We ran WC on CuPt in C2 (using the NiCu cell parameters) and found that its density of states within about 0.2 eV of the Fermi energy is 0.542 states/eV per atom.